First-principles data

Crystal & Case & Method & Remark & Result \\
\hline
H-Si(110) surface with each top Si atom singly terminated & etch step (*Si)(*SiH)2SiH + I(g) → (*Si)(*SiH)2Si• + HI(g) (I• taking H), simulation box with 1.25 nm² in-plane area & HSE06-D3(BJ)//r2SCAN+rVV10 with a CCSD(T) cluster correction & not checked against measurements; without the halogen atom's spin-orbit coupling & energy change on adsorption of the intact reactant (negative if bound) -0.30 eV; reaction energy ΔEr (free reactants → free products) 0.17 eV \\
interstitial hydrogen in amorphous SnO2 & simulation cell of 156 atoms, sample ID 1 & HISS & a learned potential made the glass; the activation energy is too high, to judge by measurements on In-Ga-Zn oxides & migration energy for long-range transport measured from the global-minimum site, charge state +1 1.39 eV \\